Simulation summary

1. I elimination from cyclo[CH(SiI)CHCHCHCH]* to give cyclo[CH(Si)CHCHCHCH]* + I* on the Si-terminated (112) face of tetragonal MoSi₂: optB88-vdW//rev-vdW-DF2 (remark: the same calculation in rev-vdW-DF2 missed its lab check; close to its periodic image, so may depend on the cell's size; the saddle is mainly another motion than the bond's breaking) forward activation barrier from the adsorbed reactant 0.59 eV
2. Ti(HBr)(NH₂)* → Ti(NH₂)* + HBr* on N/Ti-terminated TiN(100): RPBE//rev-vdW-DF2 (remark: freeing the products takes more than this barrier; a reactant or product has no intact minimum) forward activation barrier from the adsorbed reactant 0.46 eV
3. loss of one O atom from adsorbed CO₂ to the Ni(111) surface, leaving CO* and O*: RPBE//rev-vdW-DF2 forward activation barrier from the adsorbed reactant 1.10 eV, transition-state energy relative to the gas-phase reactant 1.18 eV
4. loss of one N atom from adsorbed CCN to the Ru(0001) surface, leaving C2* and N*: r2SCAN+rVV10//rev-vdW-DF2 (remark: the same calculation in rev-vdW-DF2 missed its lab check) forward activation barrier from the adsorbed reactant 1.03 eV
5. CH₃N(CH₂)CHCHNCH₃* dissociation to CH₃N(CH)CHCHNCH₃* + H* on the CoSi(100) surface exposing both Co and Si: RPBE//rev-vdW-DF2 forward activation barrier from the adsorbed reactant 0.43 eV
6. COOH(ads) → CO₂(ads) + H(ads) on Si-terminated Mo₅Si₃(110): r2SCAN+rVV10//rev-vdW-DF2 (remark: the same calculation in rev-vdW-DF2 missed its lab check) forward activation barrier from the adsorbed reactant 1.00 eV
7. fragmentation of surface-bound Mo(NH₂)(HI)I into surface-bound Mo(NH₂)I and HI on the (001) face of beta-Mo₂N terminated by molybdenum and nitrogen: RPBE//rev-vdW-DF2 forward activation barrier from the adsorbed reactant 0.39 eV
8. the reaction Ru(chd)(CO)* → Ru(CO)* + chd* on Al-terminated RuAl(100), chd: 1,3-cyclohexadiene: optB88-vdW//rev-vdW-DF2 (remark: the same calculation in rev-vdW-DF2 missed its lab check; only an estimate, as no saddle converged) forward activation barrier from the adsorbed reactant 1.59 eV
9. SiHI₃(ads) → SiI₃(ads) + H(ads) on Si-terminated TaSi₂(101̄2): rev-vdW-DF2 (remark: this method missed its lab check) forward activation barrier from the adsorbed reactant 0.15 eV, transition-state energy relative to the gas-phase reactant -0.53 eV
10. elementary step cyclo[CCH₂CH₂CHCHCHCH₂CH]* ⟶ cyclo[CCH₂CHCHCHCHCH₂CH]* + H* on the Al-terminated (001) facet of θ-phase CuAl₂: rev-vdW-DF2 (remark: this method missed its lab check) forward activation barrier from the adsorbed reactant 1.25 eV
11. C–H bond scission of adsorbed CH to C* and H* on Co(0001): rev-vdW-DF2 (remark: this method missed its lab check) forward activation barrier from the adsorbed reactant 1.03 eV
12. reaction AlCpCl2* → AlCpCl* + Cl* on Al/Sc-terminated Al3Sc(111): RPBE//rev-vdW-DF2 forward activation barrier from the adsorbed reactant 0.14 eV, transition-state energy relative to the gas-phase reactant -0.42 eV